According to r2SCAN+D3(BJ), an isolated sheet of monoclinic BiInSb2Se6 (No. 8) (2 layers thick) (remark: doubtful) has an ionization energy of 5.4 eV.

At the r2SCAN+rVV10 level, the (11-20) face of rhombohedral potassium azide (KN3) (No. 166) (thickness t = 8.3 Å) shows an ionization energy of 5.1 eV.

At the DFT (r2SCAN) level, the rhombohedral Cd4ZnS4Se (11-20) surface (No. 160) (thickness t = 8.2 Å) shows an ionization energy of 6.2 eV.

At the HISS level, the (100) surface of Sn2Te5 (C2/m) (17.5 Å film) shows an ionization energy of 5.2 eV.

According to rev-vdW-DF2, the trigonal CsPdO6I (11-20) surface (No. 149) (thickness t = 10.3 Å) has an ionization energy of 5.9 eV.

According to WC, the low-cristobalite beryllium difluoride (001) surface (thickness t = 9.9 Å) has an ionization energy of 8.6 eV.

At the DFT (LDA) level, an isolated sheet of monoclinic Hf3TiS4Se4 (No. 6) (2 layers thick) shows an ionization energy of 5.8 eV.

According to r2SCAN+D3(BJ)-ATM, the thenardite-type cadmium orthosilicate (001) surface (thickness t = 8.9 Å) has an ionization energy of 6.9 eV.